| Formula | System | Theory | Remark | Result |
|---|---|---|---|---|
| dissociation step *Al(C2H5)3 → *Al(C2H5)2 + *C2H5 on the (110) facet of RhAl terminated by both Al and Rh | - | r2SCAN+rVV10//rev-vdW-DF2 | this method puts whole depositions too far uphill | reaction energy (each species adsorbed separately) -0.16 eV |
| reaction Rh(acac)(cod)* → Rh(cyclo[CH2CH2CHCHCH2CHCHCH])(acac)* + H* on Rh(111) precovered with 1.3 acac per nm² | 1.57 nm² cell, acac: acetylacetonate, cod: 1,5-cyclooctadiene | rev-vdW-DF2 | this method missed its lab check on clean surfaces' barriers; any barrier to entering the layer is left out | energy of the transition state relative to the gas-phase reactant -1.57 eV |
| wz-AlN with a cation-site B concentration of 16.7% | (0001) film, equibiaxial strain -2%, one SQS realization (Al40B8N48), lowest unconstrained path found for polarization switching in 48 f.u. | r2SCAN+rVV10 | not checked against measurements | switching barrier 86.5 meV per formula unit |
| gas-phase dissociative electron attachment e⁻ + Cu(acac)(NCMe) → Cu(acac)⁻ + MeCN | NCMe: acetonitrile, acac: acetylacetonato | PBE0-D3(BJ)//ωB97X-D3(BJ) | not checked against measurements | thermochemical threshold energy at 0 K 0.82 eV |
| V_O+H complex in a-InGaO with In:Ga = 1:5 | averaged across sites | HSE06 (relaxed in HSE06) + transition-state theory with r2SCAN prefactors | a learned potential made the glass; not checked against measurements | log10 of the lowest-barrier hop's rate per second (charge +1, H moves among the metals, at 100 °C) -6.5; log10 of the lowest-barrier hop's rate per second (charge +1, H moves among the metals, at 250 °C) -0.9; log10 of the lowest-barrier hop's rate per second (charge +1, H moves among the metals, at 400 °C) 2.2 |
| cyclo[CCCH2CHCHCHCHCH2](ads) on IrAl(110), Al/Ir-terminated | - | rev-vdW-DF2 | - | shortest bond from adsorbate C to surface Ir 2.12 Å; shortest bond from adsorbate C to surface Al 2.16 Å; longest C-C bond length within the adsorbate 1.54 Å |
| surface dissociation step SiHN(CH3)2* + * → SiN(CH3)2* + H* on Ni/Si-terminated NiSi(111) | - | harmonic transition-state theory on rev-vdW-DF2 | this method missed its lab check on barriers | log10 of the forward rate constant in s⁻¹ (200 °C) 7.0; log10 of the forward rate constant in s⁻¹ (300 °C) 8.1; log10 of the forward rate constant in s⁻¹ (400 °C) 8.9; log10 of the backward rate constant in s⁻¹ (300 °C, per site at unit coverages) 4.9 |
| gaseous GaHI2 | name: hydridodiiodogallium | CCSD(T)//ωB97X-D3(BJ) | not checked against measurements; probably a little low, as the bonds to iodine come out too short | vertical electron affinity 0.51 eV; anion vertical detachment energy 2.48 eV |